Computed values

NbMo2W [Ama2] / AM05 (remark: doubtful: it includes the strain energy of another functional's geometry) / energy of mixing from Nb3W and Mo3W in the Pm-3n structure -27.49 meV/atom